Computed values

Sn3GeS2Se6 [P3m1], -2.4% uniaxial strain along [1-100]
functional: SevenNet-0+D3(BJ) (machine-learned potential)
energy relative to the unstrained structure: 2.954 meV/atom
uniaxial normal stress (compression negative): -1.625 GPa